Calculated properties

According to B2GP-PLYP-D3(BJ)//ωB97X-D3(BJ), the gas-phase ion-pair formation e⁻ + InCl3(OMe2) → InCl3⁻ + Me2O⁺ + e⁻ (remark: not checked against measurements) has a thermodynamic threshold energy at 0 K of 8.48 eV.
At the ωB97M-V//ωB97X-D3(BJ) level, the gas-phase dissociative electron attachment e⁻ + tmeda → CH2NMe2⁻ + CH2NMe2 (parent molecule: tetramethylethylenediamine) (remark: not checked against measurements) shows a thermodynamic threshold energy at 0 K of 3.30 eV.
According to CCSD(T)//ωB97X-D3(BJ), the electron-induced fragmentation of a free Co(OH) molecule into a singly charged cobalt cation, neutral OH and 2 outgoing electrons (remark: not checked against measurements) has a thermodynamic threshold energy at 0 K of 11.17 eV.
According to ωB97M-V//ωB97X-D3(BJ), the gas-phase dissociative electron attachment e⁻ + SbPhCl2 → SbPhCl⁻ + Cl (remark: not checked against measurements) has a thermodynamic threshold energy at 0 K of 1.69 eV.
At the B2GP-PLYP-D3(BJ)//ωB97X-D3(BJ) level, the appearance of I⁺ from gaseous WI5 under electron impact (co-products: WI4 + 2 e⁻) (remark: not checked against measurements; includes a large, rough spin-orbit shift) shows a thermodynamic threshold energy at 0 K of 11.87 eV.
According to ωB97M-V//ωB97X-D3(BJ), the gas-phase dissociative electron attachment e⁻ + CoOCl2 → CoCl2⁻ + O (remark: not checked against measurements; unsure, as CCSD(T) disagrees) has a thermodynamic threshold energy at 0 K of -1.24 eV.
At the r2SCAN-D4//ωB97X-D3(BJ) level, the gas-phase dissociative ionization e⁻ + PH2(tBu) → PH(tBu) + H⁺ + 2 e⁻ (remark: not checked against measurements) shows a thermodynamic threshold energy at 0 K of 16.92 eV.
According to B2GP-PLYP-D3(BJ)//ωB97X-D3(BJ), the gas-phase dissociative electron attachment e⁻ + HCOF → HCO⁻ + F (remark: not checked against measurements) has a thermodynamic threshold energy at 0 K of 4.85 eV.
According to PBE0-D3(BJ)//ωB97X-D3(BJ), the gas-phase electron-impact dissociative ionization e + Ga(OAc)2 → Ga(OAc)⁺ + OAc + 2e (remark: not checked against measurements) has a thermodynamic threshold energy at 0 K of 11.05 eV.
At the ωB97M-V//ωB97X-D3(BJ) level, the gas-phase ion-pair formation e⁻ + HfCp(NMe2)3 → HfCp(NMe2)2⁺ + NMe2⁻ + e⁻ (remark: not checked against measurements) shows a thermodynamic threshold energy at 0 K of 8.67 eV.
At the B2GP-PLYP-D3(BJ)//ωB97X-D3(BJ) level, the gas-phase dissociative electron attachment e⁻ + SiI3 → SiI2⁻ + I (remark: not checked against measurements) shows a thermodynamic threshold energy at 0 K of -0.11 eV.
According to PBE0-D3(BJ)//ωB97X-D3(BJ), the gas-phase EI fragmentation RuClBr2 + e⁻ → [RuBr2]⁺ + Cl + 2e⁻ (remark: not checked against measurements; a ground state's spin is unsure) has a thermodynamic threshold energy at 0 K of 11.80 eV.
According to r2SCAN-D4//ωB97X-D3(BJ), the O⁻ + VBr2⁺ ion-pair channel of gas-phase VOBr2 under electron impact (remark: not checked against measurements) has a thermodynamic threshold energy at 0 K of 13.31 eV.
According to r2SCAN-D4//ωB97X-D3(BJ), the electron-attachment-induced fragmentation of vapor-phase IO2 into IO⁻ and neutral O (remark: not checked against measurements) has a thermodynamic threshold energy at 0 K of 0.49 eV.
At the CCSD(T)//ωB97X-D3(BJ) level, the gas-phase EI fragmentation GeBr2I2 + e⁻ → [GeBr2I]⁺ + I + 2e⁻ (remark: not checked against measurements) shows a thermodynamic threshold energy at 0 K of 10.22 eV.
According to B2GP-PLYP-D3(BJ)//ωB97X-D3(BJ), the gas-phase dissociative electron attachment e⁻ + nPrCHO → CH3CH2CH2CO + H⁻ (parent molecule: butanal) (remark: not checked against measurements) has a thermodynamic threshold energy at 0 K of 3.15 eV.
According to B2GP-PLYP-D3(BJ)//ωB97X-D3(BJ), the ionizing electron–Ni(C2H4) collision yielding C2H4⁺ + Ni + 2e in the gas phase (remark: not checked against measurements) has a thermodynamic threshold energy at 0 K of 12.26 eV.
At the B2GP-PLYP-D3(BJ)//ωB97X-D3(BJ) level, the gas-phase dissociative ionization e⁻ + GaMe2(NH3) → GaMe2⁺ + NH3 + 2 e⁻ (remark: not checked against measurements) shows a thermodynamic threshold energy at 0 K of 6.42 eV.
According to B2GP-PLYP-D3(BJ)//ωB97X-D3(BJ), the F⁻ + IrFCl2⁺ ion-pair channel of gas-phase IrF2Cl2 under electron impact (remark: not checked against measurements; a ground state's spin is unsure) has a thermodynamic threshold energy at 0 K of 9.62 eV.
According to PBE0-D3(BJ)//ωB97X-D3(BJ), the gas-phase EI fragmentation AsOF + e⁻ → [AsO]⁺ + F + 2e⁻ (remark: not checked against measurements) has a thermodynamic threshold energy at 0 K of 13.22 eV.
At the r2SCAN-D4//ωB97X-D3(BJ) level, the gas-phase dissociative electron attachment e⁻ + TaEt → Ta⁻ + C2H5 (remark: not checked against measurements; an atom's spin-orbit lowering may be too small) shows a thermodynamic threshold energy at 0 K of 2.09 eV.
According to CCSD(T)//ωB97X-D3(BJ), dissociative electron attachment to gas-phase GaH2(OH2) producing GaH2⁻ and H2O (remark: not checked against measurements) has a thermodynamic threshold energy at 0 K of -0.82 eV.
According to r2SCAN-D4//ωB97X-D3(BJ), the gas-phase dissociative ionization e⁻ + CH3CF3 → CH3CF2⁺ + F + 2 e⁻ (parent molecule: 1,1,1-trifluoroethane) has a thermodynamic threshold energy at 0 K of 13.07 eV.
At the CCSD(T)//ωB97X-D3(BJ) level, the gas-phase dissociative electron attachment e⁻ + SiCl(NH3) → SiCl⁻ + NH3 (remark: not checked against measurements) shows a thermodynamic threshold energy at 0 K of -0.41 eV.